compound	space group	system	theory	result
rhombohedral Cd5 Se3 Te2	R3m	+0.75% uniaxial strain along [0001]	PBEsol	frequency of the lowest Γ-point optical mode (negative values denote imaginary frequencies) 21.01 cm⁻¹
monoclinic Au1 Ca2 In3	Cm	-	r2SCAN	density 6.744 g/cc; ⟨d$_{NN}$⟩ 2.950 Å; unit cell dimension a 11.20 Å; unit-cell parameter b 4.791 Å; cell parameter along the c axis 7.534 Å; interaxial angle β in the conventional cell 130.8 deg